First-principles data

formula & case & theory & remark & energy difference ΔE with respect to the R3m phase [meV per atom] \\
\hline
wurtzite SiC & initial structure: wurtzite & PBE+D3(BJ) & doubtful: it includes the strain energy of another functional's geometry & 3.84 \\